Computed values

compound  space group  system  functional  result
Hf2CN  C2  +1.5% biaxial strain in the (001) plane  PBE  atomic volume 12 Å³ per atom
V6CN2  P312  on the lattice of Ta6CN2  PBEsol  mean density of states in a window of roughly ±0.2 eV centred on EF 0.767 states/eV per atom
EuRhSi  Pnma, No. 62  -  PBE+U  a 7.430 Å; unit-cell edge length b 4.479 Å; c lattice constant 7.014 Å
ZrTiPdSi₃  Amm2, No. 38  -  r²SCAN  mean density of states in a window of roughly ±0.2 eV centred on EF 0.645 states/eV per atom